Calculated properties

LaAsSe (space group Cmce) was studied in r2SCAN+rVV10, where its number of 5d electrons per lanthanum atom in filled states equals 1.9, its number of 4f electrons per lanthanum atom in filled states equals 0.2, its normalized first moment of the occupied La 4f projected density of states about EF equals -1.58 eV, its number of 4s electrons per arsenic atom in filled states equals 1.7, its normalized first moment of the occupied As 4s projected density of states about EF equals -10.28 eV and its number of 4p electrons per arsenic atom in filled states equals 3.4.
Mg3ScS4 (space group Cmmm, orthorhombic) was studied in r²SCAN, where its volume equals 17.8 A^3/atom.
La2GeRuO8 (space group C2, monoclinic) was studied in r²SCAN, where its ρ equals 5.99 g/cm3.
Y5BiTe5 (space group C2/m, monoclinic) was studied in r2SCAN+rVV10, where its perceptual lightness L* equals 59, its a* equals -1, its CIE b* equals -8 and its C*ab equals 8.
Au8InGa2 (space group C2/m) was studied in r²SCAN, where its optical dielectric constant (real part, 633 nm) equals -17 and its ε″(633 nm) equals 19.
Within r²SCAN, RbK2AgF6 (space group P21/c, monoclinic) is found to have an effective mass of holes in the b direction of 6.1 m_e, a hole mass 2° off the a-axis of 7.3 m_e and a valence-band hole effective mass at an angle of 2° to the reciprocal axis c* of 18 m_e.
C10H17NO5S (space group C2, monoclinic) was studied in r2SCAN+rVV10, where its n-type DOS effective mass equals 4.4 m_e, its effective conduction band density of states (300 K) equals 2.3e+20 cm⁻³, its energy difference between the first and second conduction bands equals 0.02 eV, its hole effective mass mh* equals 3.3 m_e, its valence-band density-of-states effective mass equals 4.1 m_e and its Nv at room temperature equals 2.1e+20 cm⁻³.
Within r²SCAN, WMo15 (space group Cmmm, orthorhombic) is found to have a Fermi-level density of states g(EF) in the presence of SOC of 0.53 per eV per atom.
Na3Sc2RhO6 (space group C2/m, monoclinic) was studied in r²SCAN, where its number of 3d electrons per scandium atom in filled states equals 1.2, its scandium 3d band centre (filled states only, valence band top at zero) equals -3.62 eV, its number of 4d electrons per rhodium atom in filled states equals 7.4, its rhodium 4d band centre (filled states only, valence band top at zero) equals -2.06 eV, its number of 2p electrons per oxygen atom in filled states equals 5.1 and its oxygen 2p band centre (filled states only, valence band top at zero) equals -3.18 eV.
CaNiPtO4 (space group Imma, orthorhombic) was studied in HSE06, where its calculated band gap equals 2.62 eV.
Y2TaRh4Ge3 (space group P-4m2, tetragonal) was studied in r²SCAN (remark: metallic, and in good metals electrons carry most of the heat), where its B/G ratio equals 3.82, its vl equals 4.83 km s⁻¹, its transverse speed of sound equals 2.13 km s⁻¹, its vm equals 2.40 km s⁻¹, its Debye temperature equals 273 K and its minimum lattice thermal conductivity equals 0.74 W/m-K.
C2H9Cl2NNiO4 (space group P21, monoclinic) was studied in HSE06, where its calculated minimum direct band gap equals 5.53 eV.